Task: estimate the LDA result for the (11-20) surface of MgSnN2 [P-6m2] (7.5 Å film).
Answer: work function 4.97 eV

Q: What does LDA give for InAl2BSb4 [R3m]?
A: The density of states within about 0.2 eV of the Fermi level is 0.068 states/eV per atom.

Task: estimate the GGA-PBEsol result for PtCu [#156].
Answer: density of states within about 0.4 eV of the Fermi level 0.575 states/eV per atom

Task: estimate the optB88-vdW result for CdSnAs₂ (11-20) [#166] (6.0-Å-thick slab).
Answer: density of states within about 0.2 eV of the Fermi level 0.837 states/eV per atom

Q: What does r²SCAN give for the Si_Ge⁰ defect in GeSi₄ [#74] (periodic cell with 30 atoms)?
A: The mean outward shift of the defect site's first shell of neighbours is -0.034 Å and the largest shift of a host atom is 0.034 Å.

Task: estimate the GGA-PBEsol result for the (100) surface of Ag3Cd [Pnnm] (5.0 Å film).
Answer: mean distance to the nearest neighbour 2.840 Å, distance between the film's outermost nuclei 3.796 Å and shortest distance between two atoms 2.837 Å

Q: What does MACE-MPA-0 (machine-learned potential) give for the Sb_Sn defect in Si₂GeSn [#160] (1 of 7 replaced)?
A: The substitution energy is 0.25 eV.

Q: What does r²SCAN give for the (11-20) surface of NbGeCSi [P3m1] (7.3 Å film)?
A: The calculated band gap is 0.00 eV.

Q: What does r²SCAN give for the Bi_Ge defect in Ge₃N₄ [#220] (1 of 12 replaced)?
A: The net spin moment of the cell is 0.926 μB and the largest spin moment on one atom is 0.144 μB.

Task: estimate the r2SCAN+D3(BJ) result for CuInTe₂ [#115] (remark: doubtful: it includes the strain energy of another functional's geometry).
Answer: energy of formation -0.18 eV/atom
Experiment gives CuInTe2 (I-42d) a formation enthalpy of -107.1 kJ/mol.

Q: What does r2SCAN+rVV10 give for the C_N defect (site 1 of 4) in GeSi₂N₄ [#11] (with 12.5% carbon) (remark: doubtful)?
A: The net spin moment of the cell is 0.111 μB and the largest spin moment on one atom is 0.053 μB.

Task: estimate the SevenNet-0 (machine-learned potential) result for FeCo₃ (001) [#10] (8.1-Å-thick slab).
Answer: surface energy 1.95 J/m2

Task: estimate the GGA-PBE result for the As_B⁰ defect in cristobalite-type BAsO₄ (periodic cell with 30 atoms).
Answer: mean outward shift of the defect site's first shell of neighbours 0.314 Å and largest shift of a host atom 0.795 Å

Q: What does PET-OMat-S (machine-learned potential) give for scheelite-type BaWO₄?
A: The volume is 17.7 Å³/atom.

Q: What does LDA give for MgCuO₂ (001) [#141] (6.8-Å-thick slab)?
A: The surface energy is 0.61 J/m2.

Task: estimate the GGA-PBE result for CoPd (100) [#12] (8.7-Å-thick slab).
Answer: work function 4.90 eV

Q: What does GGA-PBEsol give for Si?
A: The bulk modulus is 94 GPa.
In the lab, Si (Fd-3m) shows a bulk modulus of 97.9 GPa (298 K, adiabatic, Voigt-Reuss-Hill average).

Q: What does MACE-MPA-0 (machine-learned potential) give for NaLiNb₂O₆ [#146]?
A: The volume is 12.0 Å³/atom.

Q: What does r²SCAN give for the (10-10) surface of 2H-SiC [P63mc] (16.1 Å film, hydrogen-capped)?
A: The ionization energy is 5.11 eV.

Task: estimate the WC result for ZrTa₂C₃ [#164].
Answer: density of states within about 0.2 eV of the Fermi level 0.299 states/eV per atom

Task: estimate the revPBE result for Co₃NiSi₈ [#139].
Answer: density of states within about 0.4 eV of the Fermi level 0.255 states/eV per atom

Task: estimate the GGA-PBEsol result for Hg₅S₂Se₂Te (100) [#44] (4.3-Å-thick slab).
Answer: electron affinity 4.28 eV

Task: estimate the r2SCAN+D3(BJ) result for IrBr₃ [#12].
Answer: mean spacing of the layers 6.020 Å

Q: What does r²SCAN give for B₃NP₂ [#44]?
A: The volume is 9.6 Å³/atom.

Q: What does MACE-MPA-0 (machine-learned potential) give for BaPbSn2O6 [Fm-3m]?
A: The bulk modulus is 127 GPa.

Q: What does r2SCAN+rVV10 give for a neutral P vacancy in CuAu-ordered InGaP2 [P-4m2] (32-atom cell) (remark: doubtful)?
A: The net spin moment of the cell is 1 μB.

Task: estimate the optB88-vdW result for Rb₂SiF₆ (110) [#225] (9.1-Å-thick slab).
Answer: electron affinity 1.26 eV

Task: estimate the r²SCAN result for the Va_C⁰ defect (next to 1 Hf, 2 Nb and 3 Ta) in HfTa₂NbC₄ [#12] (periodic cell with 32 atoms).
Answer: mean outward shift of the defect site's first shell of neighbours 0.097 Å and largest shift of a host atom 0.118 Å

Q: What does HSE06@PBE give for the (10-10) surface of wurtzite ZnS [P63mc] (10.0 Å film)?
A: The calculated band gap is 3.35 eV.
In experiments on bulk ZnS (2H, P63mc), the band gap is 3.91 eV (2 K, gap at Gamma).

Q: What does SCAN give for Sn₂Ge₃Si₇ [#156]?
A: The density of states within about 0.4 eV of the Fermi level is 0.093 states/eV per atom.

Q: What does HSE06@PBE give for Ge₂Si₃ (001) [#12] (H-terminated 5.3 Å slab)?
A: The ionization energy is 5.93 eV.

Task: estimate the GGA-PBE result for CoPtNi (100) [#44] (5.3-Å-thick slab).
Answer: mean distance to the nearest neighbour 2.462 Å, distance between the film's outermost nuclei 3.796 Å and shortest distance between two atoms 2.440 Å